## C54 titanium disilicide(001) in #70, 6.4 Å film
WC results
vacuum work function: 3.84 eV
expt.: TiSi2 (Fddd): work function = 3.95 eV